Computed values

When Zr10CrW (P-1) (+1.6% biaxial strain in the (001) plane, other dimensions held) is calculated with DFT-HSE06, the DOS within ~0.4 eV of EF is 0.992 states/eV per atom.
When AlInBi4Se8 (P2/m) (+2% uniaxial strain along [100]) is calculated with LAK, the DOS within ~0.4 eV of EF is 0.351 states/eV per atom.
We ran BEEF-vdW on Al8Ag2Ni3Rh3 (P4/mmm, tetragonal) (lattice fixed to that of Rh3Ni3Cu2Al8) and found that its DOS within ~0.4 eV of EF is 0.406 states/eV per atom.
When Mn2ZnGa (I4/mmm) is calculated with DFT-r2SCAN, the DOS within ~0.4 eV of EF is 0.685 states/eV per atom and the largest single-site spin moment (m_max) is 3.047 μB.
We ran r2SCAN+rVV10 on Ir2VTa (P4/mmm, tetragonal) (P4/mmm site ordering, fraction of unlike pairs = 0%) and found that its DOS within ~0.4 eV of EF is 0.824 states/eV per atom.
We ran rev-vdW-DF2 on Pt2VS2Se4 (P-3m1, trigonal) ((0001)-layered antiferromagnetic order) and found that its DOS within ~0.4 eV of EF is 0.454 states/eV per atom, its largest single-site spin moment (m_max) is 1.468 μB and its total energy referenced to the ferromagnetically initialised calculation is -0.30 meV per V atom.
When FeMn2Ba3O9 (P3m1, trigonal) is calculated with DFT-r2SCAN, the DOS within ~0.4 eV of EF is 0.457 states/eV per atom, the spin polarization around the Fermi energy is 30.55 % and the largest single-site spin moment (m_max) is 3.565 μB.
When Co3Pd2Ni (Imma) is calculated with r2SCAN+rVV10, the DOS within ~0.4 eV of EF is 0.799 states/eV per atom, the spin polarization around the Fermi energy is -65.98 % and the largest single-site spin moment (m_max) is 2.139 μB.
We ran DFT-PBEsol on FeY2C (Immm, orthorhombic) ((001)-layered antiferromagnetic order) and found that its DOS within ~0.4 eV of EF is 0.863 states/eV per atom, its largest single-site spin moment (m_max) is 0.714 μB and its E − EFM (reference started ferromagnetic) is 7.02 meV per Fe atom.
When Sn8InTlZn6Ba4 (I-42m, tetragonal) is calculated with DFT-PBEsol (remark: doubtful), the DOS within ~0.4 eV of EF is 0.252 states/eV per atom.
When Ni7Fe2Mn5 (P4/mmm, tetragonal) (+1.2% (001) biaxial strain) is calculated with DFT-PBEsol, the DOS within ~0.4 eV of EF is 0.921 states/eV per atom, the spin polarization around the Fermi energy is -39.26 %, the largest single-site spin moment (m_max) is 3.459 μB, the energy relative to the unstrained structure is 1.996 meV atom⁻¹ and the mean in-plane stress σ∥ (positive = tensile) is 2.774 GPa.
We ran DFT (LDA) on Cd2Sn4STe5 (P3m1, trigonal) and found that its DOS within ~0.4 eV of EF is 0.200 states/eV per atom.
We ran DFT-r2SCAN on PbSn3Pd8 (Pm, monoclinic) (uniaxial strain ε = -3% along [100]) and found that its DOS within ~0.4 eV of EF is 0.354 states/eV per atom.
We ran HISS on Sc2Zn3Si (Fmmm) and found that its DOS within ~0.4 eV of EF is 0.414 states/eV per atom.
When AlIrNbLi (P-42m, tetragonal) is calculated with DFT-HSE06, the DOS within ~0.4 eV of EF is 0.124 states/eV per atom.
When tetragonal pentatungsten trisilicide (+0.8% (110) biaxial strain) is calculated with DFT-PBEsol, the DOS within ~0.4 eV of EF is 0.582 states/eV per atom, the energy relative to the unstrained structure is 2.978 meV atom⁻¹ and the mean in-plane stress σ∥ (positive = tensile) is 3.988 GPa.